Simulation summary

Compound & Case & Functional & Remark & Result \\
\hline
gaseous CrCpF & name: (cyclopentadienyl)fluorochromium & binary-encounter-Bethe (BEB) theory on G0W0 levels//ωB97X-D3(BJ) & not checked against measurements & electron-impact ionization rate coefficient (Maxwellian electrons, kT = 2 eV) 5.4e-16 m³/s; electron-impact ionization rate coefficient (Maxwellian electrons, kT = 3 eV) 3.7e-15 m³/s; electron-impact ionization rate coefficient (Maxwellian electrons, kT = 5 eV) 2.2e-14 m³/s; electron-impact ionization rate coefficient (Maxwellian electrons, kT = 10 eV) 1.1e-13 m³/s \\
gaseous TiF3(NH3) & name: amminetrifluorotitanium & binary-encounter-Bethe (BEB) theory on G0W0 levels//ωB97X-D3(BJ) & not checked against measurements & electron-impact ionization rate coefficient (Maxwellian electrons, kT = 2 eV) 1.5e-16 m³/s; electron-impact ionization rate coefficient (Maxwellian electrons, kT = 3 eV) 1.2e-15 m³/s; electron-impact ionization rate coefficient (Maxwellian electrons, kT = 5 eV) 8.7e-15 m³/s; electron-impact ionization rate coefficient (Maxwellian electrons, kT = 10 eV) 5.4e-14 m³/s \\
gaseous WF2Cl2 & name: dichlorodifluorotungsten & binary-encounter-Bethe (BEB) theory on G0W0 levels//ωB97X-D3(BJ) & not checked against measurements & electron-impact ionization rate coefficient (Maxwellian electrons, kT = 2 eV) 3e-16 m³/s; electron-impact ionization rate coefficient (Maxwellian electrons, kT = 3 eV) 2.4e-15 m³/s; electron-impact ionization rate coefficient (Maxwellian electrons, kT = 5 eV) 1.6e-14 m³/s; electron-impact ionization rate coefficient (Maxwellian electrons, kT = 10 eV) 8.8e-14 m³/s \\
gaseous BCl3(AsH3) & name: (arsine)trichloroboron & binary-encounter-Bethe (BEB) theory on G0W0 levels//ωB97X-D3(BJ) & not checked against measurements & electron-impact ionization rate coefficient (Maxwellian electrons, kT = 2 eV) 4.1e-16 m³/s; electron-impact ionization rate coefficient (Maxwellian electrons, kT = 3 eV) 3.7e-15 m³/s; electron-impact ionization rate coefficient (Maxwellian electrons, kT = 5 eV) 2.5e-14 m³/s; electron-impact ionization rate coefficient (Maxwellian electrons, kT = 10 eV) 1.3e-13 m³/s \\
gaseous BMeF & name: fluoro(methyl)boron & binary-encounter-Bethe (BEB) theory on G0W0 levels//ωB97X-D3(BJ) & not checked against measurements & electron-impact ionization rate coefficient (Maxwellian electrons, kT = 2 eV) 1.7e-16 m³/s; electron-impact ionization rate coefficient (Maxwellian electrons, kT = 3 eV) 1.1e-15 m³/s; electron-impact ionization rate coefficient (Maxwellian electrons, kT = 5 eV) 6.9e-15 m³/s; electron-impact ionization rate coefficient (Maxwellian electrons, kT = 10 eV) 3.7e-14 m³/s \\
gaseous Mo(CO)5(CNMe) & name: pentacarbonyl(methyl isocyanide)molybdenum & binary-encounter-Bethe (BEB) theory on G0W0 levels//ωB97X-D3(BJ) & not checked against measurements & electron-impact ionization rate coefficient (Maxwellian electrons, kT = 2 eV) 1.5e-15 m³/s; electron-impact ionization rate coefficient (Maxwellian electrons, kT = 3 eV) 8.1e-15 m³/s; electron-impact ionization rate coefficient (Maxwellian electrons, kT = 5 eV) 4.1e-14 m³/s; electron-impact ionization rate coefficient (Maxwellian electrons, kT = 10 eV) 1.9e-13 m³/s \\
gaseous Nb(SH)4 & name: tetrakis(sulfanyl)niobium & binary-encounter-Bethe (BEB) theory on G0W0 levels//ωB97X-D3(BJ) & not checked against measurements & electron-impact ionization rate coefficient (Maxwellian electrons, kT = 2 eV) 1e-15 m³/s; electron-impact ionization rate coefficient (Maxwellian electrons, kT = 3 eV) 7.3e-15 m³/s; electron-impact ionization rate coefficient (Maxwellian electrons, kT = 5 eV) 4.2e-14 m³/s; electron-impact ionization rate coefficient (Maxwellian electrons, kT = 10 eV) 1.9e-13 m³/s \\
gaseous CuClBr & name: bromochlorocopper & binary-encounter-Bethe (BEB) theory on Hartree-Fock orbitals with an ωB97M-V threshold & not checked against measurements & electron-impact ionization rate coefficient (Maxwellian electrons, kT = 2 eV) 2.1e-16 m³/s; electron-impact ionization rate coefficient (Maxwellian electrons, kT = 3 eV) 2e-15 m³/s \\
gaseous Mo(CO)4(py) & name: tetracarbonyl(pyridine)molybdenum & binary-encounter-Bethe (BEB) theory on Hartree-Fock orbitals with an ωB97M-V threshold & not checked against measurements & electron-impact ionization rate coefficient (Maxwellian electrons, kT = 2 eV) 1.5e-15 m³/s; electron-impact ionization rate coefficient (Maxwellian electrons, kT = 3 eV) 8.2e-15 m³/s; electron-impact ionization rate coefficient (Maxwellian electrons, kT = 5 eV) 4e-14 m³/s; electron-impact ionization rate coefficient (Maxwellian electrons, kT = 10 eV) 1.9e-13 m³/s \\
gaseous WOI2 & name: diiodooxotungsten & binary-encounter-Bethe (BEB) theory on G0W0 levels//ωB97X-D3(BJ) & not checked against measurements & electron-impact ionization rate coefficient (Maxwellian electrons, kT = 2 eV) 8e-16 m³/s; electron-impact ionization rate coefficient (Maxwellian electrons, kT = 3 eV) 5.8e-15 m³/s; electron-impact ionization rate coefficient (Maxwellian electrons, kT = 5 eV) 3.3e-14 m³/s; electron-impact ionization rate coefficient (Maxwellian electrons, kT = 10 eV) 1.5e-13 m³/s \\
gaseous BFI2 & name: fluorodiiodoborane & binary-encounter-Bethe (BEB) theory on G0W0 levels//ωB97X-D3(BJ) & not checked against measurements & electron-impact ionization rate coefficient (Maxwellian electrons, kT = 2 eV) 5.3e-16 m³/s; electron-impact ionization rate coefficient (Maxwellian electrons, kT = 3 eV) 4.1e-15 m³/s; electron-impact ionization rate coefficient (Maxwellian electrons, kT = 5 eV) 2.4e-14 m³/s; electron-impact ionization rate coefficient (Maxwellian electrons, kT = 10 eV) 1.1e-13 m³/s \\
gaseous SiI & name: iodosilylidyne radical & binary-encounter-Bethe (BEB) theory on G0W0 levels//ωB97X-D3(BJ) & not checked against measurements & electron-impact ionization rate coefficient (Maxwellian electrons, kT = 2 eV) 9.3e-16 m³/s; electron-impact ionization rate coefficient (Maxwellian electrons, kT = 3 eV) 5.3e-15 m³/s; electron-impact ionization rate coefficient (Maxwellian electrons, kT = 5 eV) 2.6e-14 m³/s; electron-impact ionization rate coefficient (Maxwellian electrons, kT = 10 eV) 9.9e-14 m³/s \\
gaseous MoH(CO)2 & name: dicarbonylhydridomolybdenum & binary-encounter-Bethe (BEB) theory on G0W0 levels//ωB97X-D3(BJ) & not checked against measurements & electron-impact ionization rate coefficient (Maxwellian electrons, kT = 2 eV) 9.1e-16 m³/s; electron-impact ionization rate coefficient (Maxwellian electrons, kT = 3 eV) 5.2e-15 m³/s; electron-impact ionization rate coefficient (Maxwellian electrons, kT = 5 eV) 2.5e-14 m³/s; electron-impact ionization rate coefficient (Maxwellian electrons, kT = 10 eV) 1.1e-13 m³/s \\
gaseous MgH(NiPr2) & name: (diisopropylamido)hydridomagnesium & binary-encounter-Bethe (BEB) theory on Hartree-Fock orbitals with an ωB97M-V threshold & not checked against measurements & electron-impact ionization rate coefficient (Maxwellian electrons, kT = 2 eV) 9.1e-16 m³/s; electron-impact ionization rate coefficient (Maxwellian electrons, kT = 3 eV) 5.6e-15 m³/s; electron-impact ionization rate coefficient (Maxwellian electrons, kT = 5 eV) 3.1e-14 m³/s; electron-impact ionization rate coefficient (Maxwellian electrons, kT = 10 eV) 1.5e-13 m³/s \\
gaseous AuCl & name: gold monochloride & binary-encounter-Bethe (BEB) theory on G0W0 levels//ωB97X-D3(BJ) & not checked against measurements & electron-impact ionization rate coefficient (Maxwellian electrons, kT = 2 eV) 3e-16 m³/s; electron-impact ionization rate coefficient (Maxwellian electrons, kT = 3 eV) 2.5e-15 m³/s; electron-impact ionization rate coefficient (Maxwellian electrons, kT = 5 eV) 1.6e-14 m³/s; electron-impact ionization rate coefficient (Maxwellian electrons, kT = 10 eV) 7.8e-14 m³/s \\
gaseous ZnMe2(SMe2) & name: (dimethyl sulfide)dimethylzinc & binary-encounter-Bethe (BEB) theory on G0W0 levels//ωB97X-D3(BJ) & not checked against measurements & electron-impact ionization rate coefficient (Maxwellian electrons, kT = 2 eV) 6.3e-16 m³/s; electron-impact ionization rate coefficient (Maxwellian electrons, kT = 3 eV) 4.6e-15 m³/s; electron-impact ionization rate coefficient (Maxwellian electrons, kT = 5 eV) 2.8e-14 m³/s; electron-impact ionization rate coefficient (Maxwellian electrons, kT = 10 eV) 1.4e-13 m³/s \\
gaseous i-C3F7OCH3 & name: heptafluoroisopropyl methyl ether & binary-encounter-Bethe (BEB) theory on G0W0 levels//ωB97X-D3(BJ) & not checked against measurements & electron-impact ionization rate coefficient (Maxwellian electrons, kT = 2 eV) 5.1e-17 m³/s; electron-impact ionization rate coefficient (Maxwellian electrons, kT = 3 eV) 7.6e-16 m³/s; electron-impact ionization rate coefficient (Maxwellian electrons, kT = 5 eV) 8.4e-15 m³/s; electron-impact ionization rate coefficient (Maxwellian electrons, kT = 10 eV) 6.7e-14 m³/s \\
gaseous SiMe2(OEt)2 & name: diethoxydimethylsilane & binary-encounter-Bethe (BEB) theory on G0W0 levels//ωB97X-D3(BJ) & not checked against measurements & electron-impact ionization rate coefficient (Maxwellian electrons, kT = 2 eV) 3.7e-16 m³/s; electron-impact ionization rate coefficient (Maxwellian electrons, kT = 3 eV) 3.6e-15 m³/s; electron-impact ionization rate coefficient (Maxwellian electrons, kT = 5 eV) 2.7e-14 m³/s; electron-impact ionization rate coefficient (Maxwellian electrons, kT = 10 eV) 1.6e-13 m³/s \\
gaseous HfCpCl2 & name: dichloro(cyclopentadienyl)hafnium & binary-encounter-Bethe (BEB) theory on G0W0 levels//ωB97X-D3(BJ) & not checked against measurements & electron-impact ionization rate coefficient (Maxwellian electrons, kT = 2 eV) 1.1e-15 m³/s; electron-impact ionization rate coefficient (Maxwellian electrons, kT = 3 eV) 6.9e-15 m³/s; electron-impact ionization rate coefficient (Maxwellian electrons, kT = 5 eV) 3.8e-14 m³/s; electron-impact ionization rate coefficient (Maxwellian electrons, kT = 10 eV) 1.8e-13 m³/s \\
gaseous GaH(OH2) & name: aquahydridogallium & binary-encounter-Bethe (BEB) theory on G0W0 levels//ωB97X-D3(BJ) & not checked against measurements & electron-impact ionization rate coefficient (Maxwellian electrons, kT = 2 eV) 8.1e-16 m³/s; electron-impact ionization rate coefficient (Maxwellian electrons, kT = 3 eV) 4e-15 m³/s; electron-impact ionization rate coefficient (Maxwellian electrons, kT = 5 eV) 1.7e-14 m³/s; electron-impact ionization rate coefficient (Maxwellian electrons, kT = 10 eV) 6.4e-14 m³/s \\
gaseous VH4 & name: vanadium tetrahydride & binary-encounter-Bethe (BEB) theory on G0W0 levels//ωB97X-D3(BJ) & not checked against measurements & electron-impact ionization rate coefficient (Maxwellian electrons, kT = 2 eV) 1.5e-16 m³/s; electron-impact ionization rate coefficient (Maxwellian electrons, kT = 3 eV) 1.4e-15 m³/s; electron-impact ionization rate coefficient (Maxwellian electrons, kT = 5 eV) 9.3e-15 m³/s; electron-impact ionization rate coefficient (Maxwellian electrons, kT = 10 eV) 4.6e-14 m³/s \\
gaseous InMe2(NMe3) & name: dimethyl(trimethylamine)indium & binary-encounter-Bethe (BEB) theory on G0W0 levels//ωB97X-D3(BJ) & not checked against measurements & electron-impact ionization rate coefficient (Maxwellian electrons, kT = 2 eV) 1.7e-15 m³/s; electron-impact ionization rate coefficient (Maxwellian electrons, kT = 3 eV) 8.4e-15 m³/s; electron-impact ionization rate coefficient (Maxwellian electrons, kT = 5 eV) 4e-14 m³/s; electron-impact ionization rate coefficient (Maxwellian electrons, kT = 10 eV) 1.8e-13 m³/s \\
gaseous PO2I & name: iododioxophosphorus & binary-encounter-Bethe (BEB) theory on G0W0 levels//ωB97X-D3(BJ) & not checked against measurements & electron-impact ionization rate coefficient (Maxwellian electrons, kT = 2 eV) 1.8e-16 m³/s; electron-impact ionization rate coefficient (Maxwellian electrons, kT = 3 eV) 1.7e-15 m³/s; electron-impact ionization rate coefficient (Maxwellian electrons, kT = 5 eV) 1.2e-14 m³/s; electron-impact ionization rate coefficient (Maxwellian electrons, kT = 10 eV) 6.8e-14 m³/s \\
gaseous HfCp(NH2)3 & name: triamido(cyclopentadienyl)hafnium & binary-encounter-Bethe (BEB) theory on G0W0 levels//ωB97X-D3(BJ) & not checked against measurements & electron-impact ionization rate coefficient (Maxwellian electrons, kT = 2 eV) 1.2e-15 m³/s; electron-impact ionization rate coefficient (Maxwellian electrons, kT = 3 eV) 7.8e-15 m³/s; electron-impact ionization rate coefficient (Maxwellian electrons, kT = 5 eV) 4.3e-14 m³/s; electron-impact ionization rate coefficient (Maxwellian electrons, kT = 10 eV) 2e-13 m³/s \\